DFT results

We ran r2SCAN on TiFeP (space group P-62m) and found that its titanium electric field gradient (Vzz) is 1.59 ×10²¹ V/m², its EFG asymmetry parameter η at the Ti site is 0.96, its magnitude of e²qQ/h at the Ti site is 9.50 MHz, its highest zero-field quadrupole resonance frequency of the Ti nuclei is 1.83 MHz, its iron electric field gradient (Vzz) is 1.88 ×10²¹ V/m² and its EFG asymmetry parameter η at the Fe site is 0.44.

When BaPtAl9 (space group P63/mmc) is calculated with r2SCAN, the number of 5p electrons per barium atom in filled states is 5.9, the EF-referenced center of mass of the occupied Ba 5p partial DOS is -13.88 eV, the number of 5d electrons per platinum atom in filled states is 9.0, the EF-referenced center of mass of the occupied Pt 5d partial DOS is -5.22 eV, the number of 3p electrons per aluminum atom in filled states is 2.2 and the EF-referenced center of mass of the occupied Al 3p partial DOS is -3.83 eV.

We ran r2SCAN on TiMo11 (space group Cmmm) and found that its elastic shear modulus is 117 GPa, its Young's modulus is 304 GPa, its ν is 0.30, its ρ_calc is 9.77 g/cm³, its incompressibility K is 258 GPa and its elastic anisotropy index Aᵁ is 0.30.

When C12H11NO6 (space group P-1) is calculated with r2SCAN+rVV10, the mean Bader atomic volume of carbon is 9.0 Å3, the mean Bader atomic volume of hydrogen is 6.2 Å3, the mean Bader atomic volume of oxygen is 15.8 Å3 and the mean Bader atomic volume of nitrogen is 7.0 Å3.

When NiAuZn2 (space group P4/mmm) is calculated with r2SCAN, the C11 is 158 GPa, the C12 is 151 GPa, the C13 is 147 GPa, the C33 is 153 GPa, the C44 is 74.8 GPa and the C66 is 79.5 GPa.

When CoNiSi (space group Pnma) is calculated with r2SCAN, the volume per atom is 10.6 A^3/atom.

We ran r2SCAN on YbAu (space group Pnma) and found that its maximum ρλ over the transport axes is 25.2 ×10⁻¹⁶ Ω m².

We ran r2SCAN on BaMgAu2Ga2 (space group P-3m1) and found that its real part of the dielectric function at 633 nm is -0.09 and its imaginary dielectric function ε2(633 nm) is 15.

When Mg4Bi3 (space group I-43d) is calculated with r2SCAN+rVV10, the formation energy per atom is -0.22 eV atom⁻¹.

When Cs6AlS4 (space group P63mc) is calculated with r2SCAN+rVV10, the number of electrons outside the atoms per formula unit is 0.30.

When Cu2NiGaS4 (space group I-42m) is calculated with HSE06, the theoretical direct band gap is 0.36 eV.

When Ru2InSi (space group P4/mmm) is calculated with r2SCAN, the number of 4d electrons per ruthenium atom in filled states is 7.6, the EF-referenced center of mass of the occupied Ru 4d partial DOS is -2.33 eV, the number of 5s electrons per indium atom in filled states is 0.9, the EF-referenced center of mass of the occupied In 5s partial DOS is -7.04 eV, the number of 5p electrons per indium atom in filled states is 2.0 and the EF-referenced center of mass of the occupied In 5p partial DOS is -4.14 eV.

We ran r2SCAN on FeAl2 (space group Fddd) and found that its minimum iron–aluminum bond distance d_min is 2.52 Å.

When La2Pt4CuZn3 (space group P-4m2) is calculated with r2SCAN, the λ at the reflectance dip is 520 nm and the reflectivity at the bottom of the spectral dip is 47 %.

We ran r2SCAN on Mg3TiPd12 (space group P4/mmm) and found that its absorption cross section per unit volume of a small sphere in water from 400 to 700 nm is 14 μm²/μm³ and its absorption cross section per unit volume of a small sphere in water from 700 to 1350 nm is 4.8 μm²/μm³.

When Cs3TaS4 (space group Pnma) is calculated with r2SCAN+rVV10, the B/G is 2.75, the longitudinal speed of sound is 2.59 km/s, the transverse sound velocity is 1.28 km/s, the average sound speed v_avg is 1.44 km/s, the θ_Debye is 131 K and the lower limit of lattice thermal conductivity is 0.27 W/mK.

When Ce2Br5 (space group P21/m) is calculated with r2SCAN+U shifted to the HSE06 gap, the refractive index along the b axis at 589 nm is 1.97, the refractive index (589 nm, 22° from c) is 2.01 and the refractive index for 589 nm light polarised at an angle of 21° to the a-axis is 2.34.

We ran r2SCAN+rVV10 on Tl3YbCl6 (space group P21/c) and found that its magnetization M is 0.00 Bohr magnetons per atom.

We ran r2SCAN on CaAu5Zn (space group I-4m2) and found that its formation energy per atom is -0.46 eV atom⁻¹.

We ran r2SCAN+rVV10 on KMnP (space group P4/nmm) and found that its mean Bader atomic volume of potassium is 21.7 Å3, its mean Bader atomic volume of manganese is 13.5 Å3 and its mean Bader atomic volume of phosphorus is 31.7 Å3.

We ran r2SCAN on Y4Ir3Pd (space group P4/mmm) and found that its spontaneous magnetization is 0.027 T and its electron spin polarisation at εF is 3 %.

We ran r2SCAN on SrRh2InSi (space group P4/nmm) and found that its number of 4d electrons per rhodium atom in filled states is 8.6, its EF-referenced center of mass of the occupied Rh 4d partial DOS is -2.67 eV, its number of 5s electrons per indium atom in filled states is 1.2, its EF-referenced center of mass of the occupied In 5s partial DOS is -6.04 eV, its number of 5p electrons per indium atom in filled states is 2.1 and its EF-referenced center of mass of the occupied In 5p partial DOS is -3.26 eV.

We ran r2SCAN on ThMn4Al8 (space group I4/mmm) and found that its N(EF) with SOC is 0.45 per eV per atom.

We ran r2SCAN+rVV10 on Hg3ZrO2F6 (space group P-3m1) and found that its average Bader charge of Hg is 1.17 e, its average Bader charge of Zr is 2.88 e, its average Bader charge of O is -0.91 e and its average Bader charge of F is -0.76 e.

When C8H24MnN2Se10Sn4 (space group I-4) is calculated with r2SCAN+rVV10 shifted to the HSE06 gap, the long-wavelength refractive index is 2.17, the high-frequency dielectric constant is 4.69, the index of refraction at 589 nm is 2.37, the long-wavelength birefringence is 0.024, the Δn(589 nm) is 0.041 and the direct optical absorption onset E_onset at 1 μm⁻¹ is 2.24 eV.

We ran r2SCAN+rVV10 on La8AsSe4S3 (space group R-3m) and found that its electronic density of states at the Fermi level N(EF) is 0.50 per eV per atom.

When La4Ni3Sn (space group Pmm2) is calculated with r2SCAN, the lightness (L*) is 77, the CIELAB a* is 1, the CIELAB yellow-blue coordinate b* is 0.00 and the chroma C* is 1.

When BaCu3Si2 (space group C2/m) is calculated with r2SCAN, the maximum ρλ over the transport axes is 31.0 ×10⁻¹⁶ Ω m².

We ran r2SCAN on BaMgSn6 (space group P4/mmm) and found that its mean Bader atomic volume of barium is 30.1 Å3, its mean Bader atomic volume of magnesium is 9.1 Å3 and its mean Bader atomic volume of tin is 34.9 Å3.

When Pt2SbTe2 (space group P63/mmc) is calculated with r2SCAN+rVV10, the interband part of Im ε(ω) at a photon energy of 0.5 eV is 52, the interband part of Im ε(ω) at a photon energy of 0.75 eV is 42, the interband part of Im ε(ω) at a photon energy of 1 eV is 54, the interband part of Im ε(ω) at a photon energy of 1.25 eV is 43, the interband part of Im ε(ω) at a photon energy of 1.5 eV is 26 and the interband part of Im ε(ω) at a photon energy of 2 eV is 18.

We ran r2SCAN on MgAg5 (space group C2/m) and found that its Ag 4d PDOS at EF (states/eV/Ag atom) is 0.036.

We ran r2SCAN on Hf2ZrGe (space group Cmcm) and found that its hafnium electric field gradient (Vzz) is -3.64 ×10²¹ V/m², its EFG asymmetry parameter η at the Hf site is 0.89, its magnitude of e²qQ/h at the Hf site is 297 MHz, its highest zero-field quadrupole resonance frequency of the Hf nuclei is 58.2 MHz, its zirconium electric field gradient (Vzz) is -7.46 ×10²¹ V/m² and its EFG asymmetry parameter η at the Zr site is 0.08.